We ran r²SCAN on low-density a-InGaZnO4 (4.75 g/cm³) with interstitial H (charge +1, as a hydroxyl whose O is bonded to Zn at 2.03 Å, Zn at 2.09 Å, In at 2.15 Å, with the next O 1.85 Å from H) (remark: a learned potential made the glass; this method's wavenumbers just missed their lab check) and found that its O-H stretching mode frequency (harmonic) is 3455 cm⁻¹, its O-H bond length is 0.980 Å and its Bader charge of the hydrogen atom is 0.62 e.